DFT results

Q: What does rev-vdW-DF2 give for the band of the wag of PH2 bonded to Si (one mode per cell) at the reacting site after the step PH3(g) → PH2* + H* (at the two atoms of one dimer (bare Si and bare Ge)) on adsorbate-free Si(001)-(2x1) (simulation cell of 2.4 nm²) (remark: not checked against measurements; the product may have lower forms)?
A: The IR band intensity per simulation cell (electric field along the surface normal) is 2.1 km/mol.

Task: estimate the rev-vdW-DF2 result for the band of the antisymmetric C-H stretch of CH3 bonded to N (the higher in wavenumber of 2 such; 6 modes per cell) at the reacting site after the step O-H* + SiMe2(NMe2)2 → O-SiMe(NMe2)2* + CH4 on OH-terminated α-cristobalite SiO2(101) with 4.9 single Si-OH groups per nm² (simulation cell of 1.6 nm²) (remark: not checked against measurements; the product may have lower forms).
Answer: IR band intensity per simulation cell (electric field along the surface normal) 26 km/mol